{"formula": "reaction Rh(acac)(cod)(g) + 3/4 CH3CH2OH(g) → Rh(s) + 7/4 CH2CO(g) + 5 C2H4(g) + CO(g)", "case": "acac: acetylacetonate, cod: 1,5-cyclooctadiene", "xc": "rev-vdW-DF2", "remark": "this method missed its lab check, putting depositions too far uphill", "ΔE_rxn (electronic) [eV]": 6.49, "reaction free energy at 200 °C with each gas at 1 bar [eV]": 0.85, "reaction free energy at 300 °C with each gas at 1 bar [eV]": -0.19, "reaction free energy at 400 °C with each gas at 1 bar [eV]": -1.22}
{"formula": "reaction Ir(CH2CHCHCH2)Cp(g) + N2H4(g) → Ir(s) + 9/2 C2H2(g) + 3 H2(g) + N2(g)", "xc": "rev-vdW-DF2", "remark": "this method missed its lab check, putting depositions too far uphill", "ΔE_rxn (electronic) [eV]": 8.65, "reaction free energy at 200 °C with each gas at 1 bar [eV]": 2.93, "reaction free energy at 300 °C with each gas at 1 bar [eV]": 1.96, "reaction free energy at 400 °C with each gas at 1 bar [eV]": 0.97}
{"formula": "reaction RuOF4(g) + 1/3 Al(CH3)3(g) → Ru(s) + 1/3 AlF3(g) + CF2O(g) + H2(g) + HF(g)", "xc": "r2SCAN+rVV10//rev-vdW-DF2", "remark": "this method missed its lab check, putting depositions too far uphill", "ΔE_rxn (electronic) [eV]": -3.86, "reaction free energy at 200 °C with each gas at 1 bar [eV]": -5.16, "reaction free energy at 300 °C with each gas at 1 bar [eV]": -5.39, "reaction free energy at 400 °C with each gas at 1 bar [eV]": -5.63}
{"formula": "reaction Ru(s) + SiH4(g) → RuSi(s) + 2 H2(g)", "xc": "r2SCAN+rVV10//rev-vdW-DF2", "remark": "not checked against measurements", "ΔE_rxn (electronic) [eV]": -1.50, "reaction free energy at 200 °C with each gas at 1 bar [eV]": -2.02, "reaction free energy at 300 °C with each gas at 1 bar [eV]": -2.12, "reaction free energy at 400 °C with each gas at 1 bar [eV]": -2.22}
{"formula": "the reaction Ni(EtCp)2(g) + 3 AlH(CH3)2(g) → NiAl(s) + 2 Al(CH3)3(g) + 2 cyclo[C(CHCH3)CHCHCHCH](g) + 5/2 H2(g)", "xc": "RPBE//rev-vdW-DF2", "remark": "this method missed its lab check, putting depositions too far uphill", "ΔE_rxn (electronic) [eV]": -1.45, "reaction free energy at 200 °C with each gas at 1 bar [eV]": -3.06, "reaction free energy at 300 °C with each gas at 1 bar [eV]": -3.34, "reaction free energy at 400 °C with each gas at 1 bar [eV]": -3.63}
{"formula": "reaction RhH(PF3)4(g) + AlCl3(g) + H2(g) → RhAl(s) + 4 PF3(g) + 3 HCl(g)", "xc": "r2SCAN+rVV10//rev-vdW-DF2", "remark": "this method missed its lab check, putting depositions too far uphill", "ΔE_rxn (electronic) [eV]": 3.59, "reaction free energy at 200 °C with each gas at 1 bar [eV]": 0.49, "reaction free energy at 300 °C with each gas at 1 bar [eV]": -0.10, "reaction free energy at 400 °C with each gas at 1 bar [eV]": -0.69}
{"formula": "reaction MoH2(EtCp)2(g) + 14 H2O2(g) → Mo(s) + 14 CO2(g) + 24 H2(g)", "xc": "optB88-vdW//rev-vdW-DF2", "remark": "this method missed its lab check, putting depositions too far uphill", "ΔE_rxn (electronic) [eV]": -35.27, "reaction free energy at 200 °C with each gas at 1 bar [eV]": -52.67, "reaction free energy at 300 °C with each gas at 1 bar [eV]": -55.37, "reaction free energy at 400 °C with each gas at 1 bar [eV]": -58.11}
{"formula": "reaction 3/13 Al3Ti(s) + Ti(CH3)Cl3(g) → 9/13 AlCl3(s) + TiC(s) + 3/13 TiCl4(g) + 3/2 H2(g)", "xc": "r2SCAN+rVV10//rev-vdW-DF2", "remark": "this method missed its lab check, putting depositions too far uphill", "ΔE_rxn (electronic) [eV]": -1.63, "reaction free energy at 200 °C with each gas at 1 bar [eV]": -1.82, "reaction free energy at 300 °C with each gas at 1 bar [eV]": -1.81, "reaction free energy at 400 °C with each gas at 1 bar [eV]": -1.81}
{"formula": "reaction of TaBr5 gas with 5 Al(CH3)3 gas to form solid tantalum, 5 Al(CH3)2Br(g) and 5 CH3(g)", "xc": "RPBE//rev-vdW-DF2", "remark": "this method missed its lab check, putting depositions too far uphill", "ΔE_rxn (electronic) [eV]": 6.29, "reaction free energy at 200 °C with each gas at 1 bar [eV]": 3.04, "reaction free energy at 300 °C with each gas at 1 bar [eV]": 2.45, "reaction free energy at 400 °C with each gas at 1 bar [eV]": 1.86}
{"formula": "reaction 3 Rh(Me-amd)(CO)2(g) + 4 SiH3N(CH3)2(g) → Rh3Si4(s) + 3 CH3NCCH2(g) + 4 CH3NCH2(g) + 3 HCN(g) + 6 CO(g) + 25/2 H2(g)", "case": "Me-amd: N,N'-dimethylacetamidinate", "xc": "optB88-vdW//rev-vdW-DF2", "remark": "this method missed its lab check, putting depositions too far uphill", "ΔE_rxn (electronic) [eV]": 14.47, "reaction free energy at 200 °C with each gas at 1 bar [eV]": -1.84, "reaction free energy at 300 °C with each gas at 1 bar [eV]": -4.67, "reaction free energy at 400 °C with each gas at 1 bar [eV]": -7.53}
{"formula": "reaction NiCp(NO)(g) + 2 SiH3N(CH3)2(g) → NiSi2(s) + 2 CH3NCH2(g) + 2 C2H2(g) + CO(g) + 9/2 H2(g) + 1/2 N2(g)", "xc": "RPBE//rev-vdW-DF2", "remark": "this method missed its lab check, putting depositions too far uphill", "ΔE_rxn (electronic) [eV]": 4.42, "reaction free energy at 200 °C with each gas at 1 bar [eV]": -0.94, "reaction free energy at 300 °C with each gas at 1 bar [eV]": -1.88, "reaction free energy at 400 °C with each gas at 1 bar [eV]": -2.84}
{"formula": "reaction CoCp(CO)2(g) + 2 SiH3CH3(g) → CoSi2(s) + 7/2 C2H2(g) + 2 CO(g) + 5 H2(g)", "xc": "optB88-vdW//rev-vdW-DF2", "remark": "this method missed its lab check, putting depositions too far uphill", "ΔE_rxn (electronic) [eV]": 9.25, "reaction free energy at 200 °C with each gas at 1 bar [eV]": 3.66, "reaction free energy at 300 °C with each gas at 1 bar [eV]": 2.68, "reaction free energy at 400 °C with each gas at 1 bar [eV]": 1.68}